formula, symmetry, functional, formation energy [eV atom⁻¹]
NbBiCs4Br12, "R-3m, No. 166", r2SCAN, -1.62